Simulation summary

We ran a learned potential, on a structure that the potential relaxed and DFT didn't on LiPd2Cu2 [I4/mmm] and found that its volume by a learned potential, on a structure that it relaxed and DFT didn't is 12.64 Å³ per atom, its formation energy by a learned potential, on a structure that it relaxed and DFT didn't is -0.223 eV per atom and its energy above rivals by a learned potential, on a structure that it relaxed and DFT didn't is 31 meV per atom. When Ta7BiO [R3] is calculated with a learned potential, on a structure that the potential relaxed and DFT didn't, the volume by a learned potential, on a structure that it relaxed and DFT didn't is 17.52 Å³ per atom, the formation energy by a learned potential, on a structure that it relaxed and DFT didn't is -0.264 eV per atom and the energy above rivals by a learned potential, on a structure that it relaxed and DFT didn't is 225 meV per atom. When LuTa2O2N3 [Cmcm] is calculated with a learned potential, on a structure that the potential relaxed and DFT didn't, the volume by a learned potential, on a structure that it relaxed and DFT didn't is 13.45 Å³ per atom, the formation energy by a learned potential, on a structure that it relaxed and DFT didn't is -2.126 eV per atom and the energy above rivals by a learned potential, on a structure that it relaxed and DFT didn't is 55 meV per atom. We ran a learned potential, on a structure that the potential relaxed and DFT didn't on MgV2N3 [R-3m] and found that its volume by a learned potential, on a structure that it relaxed and DFT didn't is 8.80 Å³ per atom, its formation energy by a learned potential, on a structure that it relaxed and DFT didn't is -1.042 eV per atom and its energy above rivals by a learned potential, on a structure that it relaxed and DFT didn't is 44 meV per atom. We ran a learned potential, on a structure that the potential relaxed and DFT didn't on TiW7PdBi [P4/nmm] and found that its volume by a learned potential, on a structure that it relaxed and DFT didn't is 16.97 Å³ per atom, its formation energy by a learned potential, on a structure that it relaxed and DFT didn't is -0.120 eV per atom and its energy above rivals by a learned potential, on a structure that it relaxed and DFT didn't is 8 meV per atom. When K2LiF3 [Immm] is calculated with a learned potential, on a structure that the potential relaxed and DFT didn't, the volume by a learned potential, on a structure that it relaxed and DFT didn't is 15.35 Å³ per atom, the formation energy by a learned potential, on a structure that it relaxed and DFT didn't is -2.953 eV per atom and the energy above rivals by a learned potential, on a structure that it relaxed and DFT didn't is 79 meV per atom. We ran a learned potential, on a structure that the potential relaxed and DFT didn't on LiCa4Mg7P7S [P3m1] and found that its volume by a learned potential, on a structure that it relaxed and DFT didn't is 20.94 Å³ per atom, its formation energy by a learned potential, on a structure that it relaxed and DFT didn't is -1.213 eV per atom and its energy above rivals by a learned potential, on a structure that it relaxed and DFT didn't is 12 meV per atom. We ran a learned potential, on a structure that the potential relaxed and DFT didn't on B22P3S4 [P-3m1] and found that its volume by a learned potential, on a structure that it relaxed and DFT didn't is 10.18 Å³ per atom, its formation energy by a learned potential, on a structure that it relaxed and DFT didn't is -0.368 eV per atom and its energy above rivals by a learned potential, on a structure that it relaxed and DFT didn't is 9 meV per atom.